formula, space group, case, theory, remark, result
adsorbate-free AlN(10-10), -, "ordered monolayer of the phosphonic acid C10H6F17O3P (R-PO(OH)2 → RPO3H* + H*, R = 1H,1H,2H,2H-perfluorodecyl, H* on a surface anion), 2.59 molecules per nm², 2 per cell", optB88-vdW on rev-vdW-DF2 geometries, "this kind of calculation missed its lab check; such changes were mostly too negative; protons moved, so the layer isn't quite the equation's product", "ΔΦ (vacuum level shift, no band bending) 2.22 eV"
reaction Co(tmeda)Cl2(g) + 1/2 (CH3)3CNH2(g) → Co(s) + 5/6 tmeda(g) + 1/2 CH3C(CH2)NH2(g) + 7/12 C2H4(g) + 1/3 HCN(g) + 2 HCl(g), -, tmeda: tetramethylethylenediamine, r2SCAN+rVV10//rev-vdW-DF2, "this method missed its lab check, putting depositions too far uphill", "electronic energy of reaction 3.48 eV; thermodynamic driving force as ΔG of reaction at 200 °C, each gas at 1 bar 1.15 eV; thermodynamic driving force as ΔG of reaction at 300 °C, each gas at 1 bar 0.75 eV; thermodynamic driving force as ΔG of reaction at 400 °C, each gas at 1 bar 0.34 eV"
clean wurtzite ZnO(10-10), -, "surface Zn atom (bonded to 3 O, and to S of the adsorbate; 0.2 Å above the adsorbate-free surface's top heavy atom) beside reacted EtSH (split into C2H5S (on Zn) and H (on O)), coverage 0.75 per nm²", r2SCAN ΔSCF on r2SCAN+rVV10 geometries, "its lab check passed, but had no case like this; other products may be lower", "ΔE_B(Zn 2p3/2) relative to the substrate line -0.10 eV; Zn 2p3/2 CLS in the initial-state approximation, relative to the substrate peak 0.09 eV; Zn 2p3/2 XPS shift due to final-state effects, measured from the substrate's own peak -0.19 eV"
"solid Cu(C8H23Si3)(C11H20N2) (C8H23Si3 has SMILES CC[Si-]([Si](C)(C)C)[Si](C)(C)C, C11H20N2 has SMILES CC(C)(C)n1[c-][n+](C(C)(C)C)cc1)", -, "molecular crystal, space group P-1, 2 formula units per primitive cell", PBE0-D4//rev-vdW-DF2, the same calculation in rev-vdW-DF2 missed its lab check on differences between like compounds, "ΔE_sub (static, no vibrations) 132.3 kJ/mol; Δ_subH at 298 K 128.2 kJ/mol; D4 dispersion correction to the static sublimation energy 145.4 kJ/mol"
Si3H8* dissociation to SiH3SiHSiH3* + H* on the (112) face of Si-terminated tetragonal WSi2 carrying 4.0 N(CH3)2 per nm², -, 1.24 nm² cell, RPBE//rev-vdW-DF2, it binds differently on the clean surface, "coverage-induced shift of the transition-state energy from its clean-surface value, both relative to the gas phase 1.87 eV"
an O vacancy in amorphous In-Ge oxide (In:Ge = 5:1), -, mean over sites, r²SCAN, "a learned potential made the glass; probably too shallow; leaves out levels buried in the valence band, so may be too shallow; some of its traps are shallow in r2SCAN, and may ionise in a larger cell", "filled KS defect level vs. CBM, q = 0 -0.56 eV"
trigonal Ni2Al3, P-3m1, -, PBEsol on rescaled r2SCAN geometries, not checked against measurements, area-normalized bulk ballistic conductance G_bal/A along [1-100] at 300 K 0.605 ×10¹⁵ S/m²
A-La2O3, -, "Co at the La position, charge -2, spin 1, about C1 symmetry, nucleus: La with 7 O at 2.36 to 2.80 Å, 4.02 Å from the atom with the most spin, mean of 2 alike", DD-PBE0 on HSE06 geometries, -, spin-up minus spin-down electron count in the atom's Voronoi cell 0.002 electrons
hydrogen interstitial defect in amorphous In-Ga-Zn oxide of metal composition In:Ga:Zn = 5:1:3, -, 168-atom sample no. 4, r2SCAN + transition-state theory, "a learned potential made the glass; the activation energy is too high, to judge by measurements", "activation energy of diffusion for the defect in the +1 charge state, 100–400 °C 1.04 eV; common logarithm of the pre-exponential diffusion constant D₀ in cm² s⁻¹, charge state +1, 100 to 400 °C -3.3"
"O-site vacancy in amorphous quaternary In–Ga–Zn–O, In:Ga:Zn = 5:1:6", -, 162-atom sample no. 7, HISS, a learned potential made the glass; not checked against measurements; corrected for the glass's own relaxation, "long-range migration barrier from the lowest-energy site, charge state +2 1.64 eV"
a-InGaZnO (In:Ga:Zn = 2:1:3), -, "In atom (bonded to 5 O; to 6 O without the defect; 2.50 Å from the defect) at an O vacancy (charge +2; the missing O was bonded to 3 In and 1 Zn; nearest metals In at 2.2 Å, Zn at 2.4 Å, In at 2.4 Å, In at 2.5 Å and Zn at 2.8 Å)", r²SCAN, "not checked against measurements; a learned potential made the glass; without the cell's charged background, about 0.2 eV higher per unit of positive charge; with the core hole its sign may differ", initial-state In 1s core-level binding energy shift relative to the In average in the defect-free film -0.09 eV; initial-state In 1s core-level shift (CLS) from the same atom's binding energy in the pristine structure 0.32 eV
a-In-Zn-O (cation ratio In:Zn = 1:1), -, "O atom (bonded to 3 In and 1 Zn; 2.99 Å from the defect) at an O vacancy holding two H (charge 0; as two H on metals; the missing O was bonded to 3 In and 1 Zn; nearest metals Zn at 1.9 Å, In at 2.1 Å, In at 2.2 Å, In at 2.8 Å and In at 3.0 Å)", r²SCAN, not checked against measurements; a learned potential made the glass; with the core hole its sign may differ, initial-state O 1s core-level binding energy shift relative to the O average in the defect-free film 0.41 eV; initial-state O 1s core-level shift (CLS) from the same atom's binding energy in the pristine structure 0.16 eV
cubic Nb, Im-3m, "brittle cleavage parallel to the (211) crystallographic plane, cut between atomic planes 1.35 Å apart", r²SCAN, r2SCAN probably overstates the clean faces' magnetism, decohesion stress at 0.15 Å opening without atomic relaxation 10.1 GPa; decohesion stress at 0.3 Å opening without atomic relaxation 18.1 GPa; decohesion stress at 0.45 Å opening without atomic relaxation 23.5 GPa; decohesion stress at 0.6 Å opening without atomic relaxation 26.5 GPa; decohesion stress at 0.8 Å opening without atomic relaxation 27.6 GPa; decohesion stress at 1.05 Å opening without atomic relaxation 26.0 GPa
α-cristobalite SiO2(101) with 4.9 single silanols per nm², -, "C atom (in C12H15HfO; bonded to 3 H and C; one of 2 alike) of the adsorbed product of the step O-Hf(MeCp)2(OMe)* + H2O + H2O → O-Hf(MeCp)2(OH)* + MeOH + H2O (earlier: Hf(MeCp)2Me(OMe) binds at O-H and loses Me as CH4), coverage 0.61 per nm²", PBEsol ΔSCF on r2SCAN+rVV10 geometries, not checked against measurements; the product may have lower forms, core-level C 1s binding-energy shift (relative to C bonded to 3 H and C in gaseous Hf(MeCp)2Me(OMe)) 0.16 eV
the reaction SiH2I2* → SiHI2* + H* on Si-terminated Mo3Si(110) precovered with 5.9 I per nm², -, 1.35 nm² cell, RPBE//rev-vdW-DF2, "the layer rearranges into a higher form than its reference, and a lower one may exist; the reactant is unbound in this method, so this means little", "forward barrier E_a,fwd, referenced to the adsorbed reactant 2.09 eV"
N diffusion along the coincidence interface of Cu(111) with N-terminated WC-type TaN(0001), -, "matched at 4:3 surface cells, rotated by 30°, TaN strained by -0.6% and -0.6%", r²SCAN, this method missed its lab check; an idealized interface, segregation energy referenced to the solute's lowest-energy site in bulk Cu (negative values favor segregation) -0.06 eV
SiH3N(CH3)2 adsorbed on Ru/Si-terminated CsCl-type RuSi(110) precovered with 4.1 N(CH3)2 per nm², -, 0.97 nm² cell, rev-vdW-DF2, "this method missed its lab check on clean surfaces; the surface itself rearranges; the layer rearranges into a higher form than its reference, and a lower one may exist; a pose with a barely broken bond is lower; an adsorbed state may be short-lived", "adsorption energy, with more negative values meaning stronger binding -0.88 eV"
near-interface arsenic dangling bond (backed by two gallium atoms and one aluminum atom) in a stack of Al2O3 on arsenic-terminated GaAs(001), -, "1.0 Å into the GaAs from interface 2, the lower As-terminated (001) face of GaAs against Al2O3, total charge -1, reaction: As-H + H in a bond of the channel → bare As + H2", r²SCAN, one path at one site in one model; a route with other bond changes is lower; the bonds that change differ from those named; not checked against measurements, energy barrier from the initial state to the transition state 1.00 eV; backward barrier 1.09 eV
a-Hf0.5Zr0.5O2 on a-SiO2, -, Si atom (bonded to 1 H at 1.43 Å and 3 O at 1.60 to 1.64 Å; bonded to the added H; 3.0 Å into the amorphous SiO2 from the interface) at interstitial H (charge -1; 2.5 Å into the amorphous SiO2 from the interface) in a stack, HSE06 ΔSCF, atoms' shifts narrowly missed their lab check; one small model of the interface; the frozen core made Si's shifts 12% too large in test molecules; not converged with the cell's size, "Si 2p core-electron binding energy shift (ΔCEBE), zeroed at the interior average of the amorphous SiO2 film without the defect -1.08 eV"
cubic In2O3, -, "Ti at the In position next to a vacant In site, on the In site with 6 O neighbours at a mean 2.18 Å and the In site with 6 O neighbours at a mean 2.19 Å, net spin 1 μB at charge -1 and 0 μB at charge -2, in a metastable form at charge -1", DD-r2SCAN, one charge is never the lowest (negative U), offset ΔQ of the potential energy curve minima for charge states -1 and -2 2.98 amu^½ Å; maximum atomic displacement between charge states -1 and -2 0.17 Å
rutile SnO2, -, "Tc at the Sn position, net spin 2 μB at charge +1 and 3 μB at charge 0", DD-r2SCAN, such values missed their lab check, "photon energy of vertical emission on electron capture at charge +1, if radiative 1.27 eV; Franck-Condon photoionization energy for electron release from charge 0 3.09 eV; E_em for hole capture at q = 0 (vertical, if radiative) 0.90 eV; vertical optical ionization energy, hole to the valence band, initial charge state +1 2.72 eV"
shorted metal-ferroelectric-metal structure of Pca2_1 ZrO2(001) with N-terminated MoN(0001) as top and bottom electrodes, -, "8 cation planes thick, NiAs-type MoN strained to fit the film, abrupt single-domain model, polarization counted from cubic fluorite", TASK on r2SCAN+rVV10 geometries, the same calculation in r2SCAN+rVV10 missed its lab check; the electrode is strained by up to 7.6%; an electrode reconstructed; includes any change in the interface's bonding, Δφ_Bn on switching P from pointing toward the electrode to pointing away from it -1.96 eV
cubic SiC, F-43m, "Al_i at the C-terminated core of the Lomer dislocation, Burgers vector 1/2⟨110⟩, line along ⟨110⟩, glide plane (001), core structure: 5/7 ring, one defect per 12.3 Å of line", HSE06 on r2SCAN geometries, not checked against measurements; the crystal between the cell's cores is strongly sheared, "most stable charge state at the dislocation core with the Fermi level at mid-gap 3 e; most stable charge state in the bulk with the Fermi level at mid-gap 3 e; charge transition level ε(+3/-1) at the dislocation core, relative to the bulk VBM 1.37 eV"
diamond cubic Si, Fd-3m, "N on Si's site next to S on Si's site, charge 0, spin 1/2, about C3v symmetry, nucleus: Si with 4 Si at 2.35 to 2.38 Å, 3.8 Å from the atom with the most spin, mean of 6 alike", HSE, the cell is far too small for this state; sensitive to the k-mesh, spin-up minus spin-down electron count in the atom's Voronoi cell 0.011 electrons; s contribution to the site's PAW-sphere spin magnetisation 0.002 electrons; N_p↑ − N_p↓ in the atom's PAW sphere 0.001 electrons; atomic d spin population ρ_d (PAW sphere) 0.001 electrons